First-principles data

a-InGaZnO₄ at a low density of 5.53 g/cm³, O atom (bonded to 1 In, 1 Ga and 2 Zn; to 1 In, 1 Ga and 1 Zn without the defect; 3.66 Å from the defect) at interstitial H (charge -1; as H on metal; nearest metals Ga at 1.7 Å, Ga at 2.0 Å, Zn at 2.9 Å, Ga at 2.9 Å and Ga at 3.4 Å) by HSE06 on r²SCAN geometries (remark: such values missed their lab check; a learned potential made the glass; usually not the lowest form at this charge; includes a lasting rearrangement of the glass) -> quadrupole coupling C_Q of ¹⁷O -4.52 MHz